Simulation summary

* gas-phase ion-pair formation e⁻ + BMe3(OH2) → BMe2(OH2)⁺ + CH3⁻ + e⁻: ωB97M-V//ωB97X-D3(BJ) (remark: not checked against measurements) thermochemical threshold energy at 0 K 8.78 eV
* GeF2Br⁺ formation from gas-phase GeF3Br (e⁻ + GeF3Br → GeF2Br⁺ + F + 2e⁻): B2GP-PLYP-D3(BJ)//ωB97X-D3(BJ) (remark: not checked against measurements) thermochemical threshold energy at 0 K 14.31 eV
* the gas-phase dissociative ionization e⁻ + Zn(SH) → Zn⁺ + SH + 2 e⁻: PBE0-D3(BJ)//ωB97X-D3(BJ) (remark: not checked against measurements) thermochemical threshold energy at 0 K 10.62 eV
* gas-phase dissociative electron attachment e⁻ + Se(OH)(OMe) → Se(OH) + OCH3⁻: CCSD(T)//ωB97X-D3(BJ) (remark: not checked against measurements) thermochemical threshold energy at 0 K 0.96 eV
* neutral loss of CF3 on electron ionization of gaseous In(CF3)3 (products: In(CF3)2⁺ + CF3 + 2 e⁻): ωB97M-V//ωB97X-D3(BJ) (remark: not checked against measurements) thermochemical threshold energy at 0 K 10.18 eV
* gas-phase ion-pair formation e⁻ + IrMe2 → IrMe⁺ + CH3⁻ + e⁻: B2GP-PLYP-D3(BJ)//ωB97X-D3(BJ) (remark: not checked against measurements) thermochemical threshold energy at 0 K 11.02 eV
* gas-phase dissociative electron attachment e⁻ + Si(vinyl)Cl3 → SiCl3⁻ + C2H3: ωB97M-V//ωB97X-D3(BJ) (remark: not checked against measurements) thermochemical threshold energy at 0 K 1.33 eV
* CoFCl⁺ formation from gas-phase CoFCl2 (e⁻ + CoFCl2 → CoFCl⁺ + Cl + 2e⁻): ωB97M-V//ωB97X-D3(BJ) (remark: not checked against measurements) thermochemical threshold energy at 0 K 12.72 eV
* dipolar dissociation (DD) channel e⁻ + MoCl2Br2 → Br⁻ + [MoCl2Br]⁺ + e⁻ (gas phase): CCSD(T)//ωB97X-D3(BJ) (remark: not checked against measurements; some of this molecule's thresholds have a large triples correction) thermochemical threshold energy at 0 K 8.36 eV
* the gas-phase dissociative ionization e⁻ + Hf(O)H2 → Hf(O)H + H⁺ + 2 e⁻: B2GP-PLYP-D3(BJ)//ωB97X-D3(BJ) (remark: not checked against measurements) thermochemical threshold energy at 0 K 16.49 eV
* gas-phase dissociative electron attachment e⁻ + Hf(SiMe3)(OMe)3 → Hf(OMe)3 + SiMe3⁻: PBE0-D3(BJ)//ωB97X-D3(BJ) (remark: not checked against measurements) thermochemical threshold energy at 0 K 2.00 eV
* the gas-phase dissociative electron attachment e⁻ + Mo(vinyl)F5 → MoF5 + C2H3⁻: PBE0-D3(BJ)//ωB97X-D3(BJ) (remark: not checked against measurements) thermochemical threshold energy at 0 K 0.83 eV
* the gas-phase dissociative ionization e⁻ + ZrCl4(AsH3) → ZrCl3(AsH3) + Cl⁺ + 2 e⁻: ωB97M-V//ωB97X-D3(BJ) (remark: not checked against measurements) thermochemical threshold energy at 0 K 17.68 eV
* gas-phase dissociative electron attachment e⁻ + SiMe3(nBu) → SiMe3 + nBu⁻: r²SCAN-D4//ωB97X-D3(BJ) (remark: not checked against measurements) thermochemical threshold energy at 0 K 3.64 eV
* gas-phase DEA reaction RhH(CO)2 + e⁻ → Rh(CO)2⁻ + H: B2GP-PLYP-D3(BJ)//ωB97X-D3(BJ) (remark: not checked against measurements) thermochemical threshold energy at 0 K 0.31 eV
* ionizing collision of an electron with a free SF3 molecule producing SF2 + F⁺ + 2e: r²SCAN-D4//ωB97X-D3(BJ) (remark: not checked against measurements) thermochemical threshold energy at 0 K 20.40 eV
* gas-phase dissociative electron attachment e⁻ + AlMe(tBu) → AlMe + tBu⁻: PBE0-D3(BJ)//ωB97X-D3(BJ) (remark: not checked against measurements) thermochemical threshold energy at 0 K 1.59 eV
* dipolar dissociation (DD) channel e⁻ + InCl(OH)2 → Cl⁻ + [In(OH)2]⁺ + e⁻ (gas phase): r²SCAN-D4//ωB97X-D3(BJ) (remark: not checked against measurements) thermochemical threshold energy at 0 K 7.91 eV
* the gas-phase dissociative electron attachment e⁻ + SiH2 → SiH + H⁻: PBE0-D3(BJ)//ωB97X-D3(BJ) (remark: not checked against measurements) thermochemical threshold energy at 0 K 2.50 eV
* gas-phase dissociative ionization e⁻ + MoCp → Mo⁺ + Cp + 2 e⁻: PBE0-D3(BJ)//ωB97X-D3(BJ) (remark: not checked against measurements) thermochemical threshold energy at 0 K 9.40 eV
* gas-phase dissociative electron attachment e⁻ + MgMe(OH) → Mg(OH)⁻ + CH3: PBE0-D3(BJ)//ωB97X-D3(BJ) (remark: not checked against measurements) thermochemical threshold energy at 0 K 1.48 eV
* dissociative electron attachment to gas-phase Ga(OAc)2 producing Ga(OAc)⁻ and OAc: r²SCAN-D4//ωB97X-D3(BJ) (remark: not checked against measurements) thermochemical threshold energy at 0 K 2.10 eV
* gas-phase ion-pair formation e⁻ + Ni(CO)3(CNMe) → Ni(CO)3⁺ + CNMe⁻ (as loosely held pieces) + e⁻, CNMe: methyl isocyanide: r²SCAN-D4//ωB97X-D3(BJ) (remark: not checked against measurements; the double hybrid and the other functionals disagree) thermochemical threshold energy at 0 K 10.25 eV
* gas-phase ion-pair formation e⁻ + Si(iPr)Cl3 → SiCl3⁻ + iPr⁺ + e⁻: r²SCAN-D4//ωB97X-D3(BJ) (remark: not checked against measurements) thermochemical threshold energy at 0 K 8.07 eV